Simulation summary

Vanadium (V, which isn't a vacancy) on Si's site next to interstitial C in 4H-SiC (space group P63mc) (4H polytype, charge 0, spin 1/2, on the quasi-cubic site of Si, about Cs symmetry, nucleus: Si with 4 C at 1.84 to 1.90 Å, 3.13 Å from the atom with the most spin, mean of 2 alike) was studied in HSE06 (remark: the isotropic part lacks core polarization), where its weakest principal silicon-29 hyperfine coupling equals -13.9 MHz, its ²⁹Si principal hyperfine coupling constant (intermediate in magnitude) equals -14.1 MHz and its largest-magnitude principal component of A(²⁹Si) equals -16.5 MHz.